DFT results

LaNiO6I in P312, trigonal, (11-20) surface plane, 7.8 Å slab by hybrid DFT (HSE06) -> electron affinity 4.67 eV
SbBO3, P substituting for Sb in a sheet, site fraction 1/6 by BEEF-vdW (remark: doubtful) -> electron affinity 2.70 eV
ZnTe in Pmmn, (100) surface, 8.6 Å film by DFT (r2SCAN) -> electron affinity 3.41 eV; vs experiment: ZnTe (zincblende, F-43m): electron affinity = 3.53 eV
CuBSSe in Cc, (010) surface, 10.8 Å film by r2SCAN+SOC -> electron affinity 3.85 eV
In3SeF7, neutral F vacancy (site 1 of 3) in a sheet, supercell size: 33 atoms by DFT (r2SCAN) (remark: doubtful) -> electron affinity 4.31 eV
BaPdO3 in P63mc, hexagonal, (10-10) surface plane, 4.9 Å slab by r2SCAN+D3(BJ) -> electron affinity 2.05 eV
Rb2CuVS4 in Fddd, orthorhombic, (010) surface plane, 16.6 Å slab by DFT (r2SCAN) -> electron affinity 3.72 eV
ZnWN2 in P63/mmc, hexagonal, (11-20) surface plane, 7.2 Å slab by DFT (r2SCAN) -> electron affinity 3.64 eV
CsInBr3 in P-1, (010) surface, 7.5 Å film by hybrid DFT (HSE06) -> electron affinity 2.48 eV
ordered Hg0.75Zn0.25S in Cm, monoclinic, (010) surface plane, 6.1 Å slab by HISS+SOC -> electron affinity 4.12 eV
Ga4Al2AsSb5 in C2, monoclinic, (100) surface plane, 12.8 Å slab by DFT (r2SCAN) -> electron affinity 4.16 eV
MgY2Te4 in C2/m, monoclinic, (010) surface plane, 4.3 Å slab by DFT-LDA -> electron affinity 4.05 eV
HfGeO4 in Cmmm, orthorhombic, (010) surface plane, 9.9 Å slab by DFT (PBEsol) -> electron affinity 6.14 eV
Cd2ZnSeTe2 in I-4m2, (100) surface, 6.6 Å film by rVV10 -> electron affinity 4.11 eV
CsInBr2 in C2/c, (001) surface, 10.0 Å film by sX-LDA -> electron affinity 2.21 eV
ordered AlAs0.4Sb0.6 in R3m, rhombohedral, (11-20) surface plane, 8.4 Å slab by HISS -> electron affinity 4.01 eV
CdSiN2 in I-42d, tetragonal, (110) surface plane, 10.1 Å slab by hybrid DFT (HSE06) -> electron affinity 3.56 eV
CdAs2 in Pna21, orthorhombic, (110) surface plane, 9.9 Å slab by mBEEF -> electron affinity 3.59 eV
TiGeN2O in Cc, monoclinic, (010) surface plane, 6.0 Å slab by HISS -> electron affinity 2.84 eV
Al2Si2O7 in P21/c, monoclinic, (010) surface plane, 4.7 Å slab by DFT (r2SCAN) -> electron affinity 3.05 eV
SnSi6C in Cm, monoclinic, (010) surface plane, 7.3 Å slab by HSEsol -> electron affinity 4.51 eV
SiAs2, neutral Si vacancy (site 1 of 2) in a sheet, supercell size: 48 atoms by r2SCAN+rVV10 -> electron affinity 4.71 eV
Li5CuO4 in P-1, (100) surface, 13.2 Å film by r2SCAN-L -> electron affinity 3.17 eV
RbLiZnO2 in I-4m2, tetragonal, (100) surface plane, 5.2 Å slab by DFT (PBEsol) -> electron affinity 2.57 eV